When Cu2 Ni1 O4 in Imma is calculated with PBE (remark: doubtful: the cell and its end members may not have kept one structure), the Ni3O4–Cu3O4 mixing energy (Fd-3m endmembers as reference) is -72.77 meV atom⁻¹.